Calculated properties

DD-PBE0 gives fluorine incorporated in place of oxygen in an amorphous oxide of In, Ga and Zn in the atomic ratio 4:1:1 (O site with d(O–Zn) = 1.96 Å and d(O–In) = 2.09, 2.14, 2.20 Å in the defect-free cell) (remark: a learned potential made the glass; not checked against measurements; one site in one model) a charge-state transition level (-/+) under the CBM of -1.14 eV. PBE0-D3(BJ) on r2SCAN+rVV10 geometries predicts that the reaction Si-O + HF → Si-F + H-O of one molecule with one Si-O bond in carbon-doped oxide (SiCOH) with two CH3 for every three Si (amorphous Si$_{27}$C$_{18}$O$_{45}$H$_{54}$ model) (representative scissile bond of 1.63 Å, attacked Si center bearing 3 O and 1 C, departing O 2-fold coordinated by Si with a bond angle of 145°) (remark: barely checked against measurements; the glass is a bond-switching model; probably about 0.2 eV too low, to judge by coupled cluster on molecules) has an energy of the activated complex relative to the free gas and the bare glass of 1.06 eV and an activation energy E$_a$ from the lowest-energy pre-reaction state at the bond of 1.38 eV. scalar-relativistic Hartree-Fock gives the isolated neutral Ar–V diatomic system (most stable electronic state found within the spin-unrestricted approach) (remark: unlike r2SCAN's) a difference between the numbers of majority- and minority-spin electrons at 0.3 Å of 3, a difference between the numbers of majority- and minority-spin electrons at 1.3 Å of 3, a difference between the numbers of majority- and minority-spin electrons at 1.4 Å of 3, a difference between the numbers of majority- and minority-spin electrons at 1.5 Å of 3, a difference between the numbers of majority- and minority-spin electrons at 1.6 Å of 3 and a difference between the numbers of majority- and minority-spin electrons at 1.8 Å of 3. HSE06 predicts that Mg incorporated on the Cu sublattice ($\mathrm{Mg_{Cu}}$) in dicopper oxide (Cu$_2$O) (space group Pn$\bar{3}$m, no. 224) (ground-state configuration in each charge state) (remark: not checked against measurements) has a lowest principal value of the elastic dipole tensor for q = +1, E$_F$ = E$_{VBM}$ (positive = expansive) of -8.4 eV, an intermediate principal value of the force dipole tensor (elastic dipole, positive for dilation of the crystal) in the +1 charge state, E$_F$ at the valence band top of -6.7 eV and a P$_{max}$(q = +1, E$_F$ = E$_{VBM}$), largest eigenvalue of the elastic dipole tensor (positive = expansion) of -5.1 eV. binary-encounter-Bethe (BEB) theory on Hartree-Fock orbitals with an ωB97M-V threshold predicts that gaseous Ni(N2) (name: (dinitrogen)nickel) (remark: not checked against measurements; its ionization threshold is unsure; Hartree-Fock's electronic state may differ from DFT's) has a σ$_{ion}$ (total, electron impact, 8 eV) of 0.210 Å², a σ$_{ion}$ (total, electron impact, 10 eV) of 0.599 Å², a σ$_{ion}$ (total, electron impact, 12 eV) of 0.933 Å², a σ$_{ion}$ (total, electron impact, 15 eV) of 1.37 Å², a σ$_{ion}$ (total, electron impact, 20 eV) of 2.15 Å² and a σ$_{ion}$ (total, electron impact, 30 eV) of 3.67 Å². PBEsol on r2SCAN+rVV10 geometries predicts that bare WC(0001), ending in W has a work function of 5.0 eV. LAK gives NbGa$_3$ (space group I4/mmm, no. 139) (relaxed using the r2SCAN functional) a ⟨v$_F$⟩ of 4.90 ×10⁵ m/s. PBEsol + Kubo-Greenwood predicts that randomly placed Si atoms on Hf sites in hafnium mononitride (HfN) (space group Fm$\bar{3}$m, no. 225) (concentration 6% on the hafnium sublattice, 2.9 per 100 sites overall, frozen ions, orientationally averaged) (remark: not checked against measurements) has an electrical resistivity in the T → 0 limit of 27.9 uOhm cm and a residual electrical resistivity normalized by defect concentration of 9.7 μΩ cm per % of sites.